DFT results

amorphous SiO2 with 4.1 OH per 100 Å² of surface, reaction O-[C3H9Si]* + Ru(EtCp)2 → O-Ru(EtCp)* + [C3H9Si]EtCp (Ru(EtCp)2 = bis(ethylcyclopentadienyl)ruthenium) at a full inhibitor layer of (dimethylamino)trimethylsilane (bound by SiMe3(NMe2) + H* → SiC3H9* + C2H7N; 2.8 per nm²), surface cell area 1.45 nm², p = 10 Pa / transition-state theory on rev-vdW-DF2//r2SCAN+rVV10 (remark: not checked against measurements; from a constrained structure, not a true saddle; one patch of a glass that a learned potential made; the slab has a lower form; with estimated vibrations) / decadic logarithm of the rate coefficient in s⁻¹ for reaction out of the adsorbed state at 250 °C -36.0
Si, carbon–germanium defect pair (C(i)–Ge(Si)), defect charge -1, Cs point symmetry / r²SCAN / ⟨d(C–Si)⟩ (defect C, 3 neighbors, 64-site cell, 1 k-point) 1.782 angstrom / net μ_spin 1 Bohr magnetons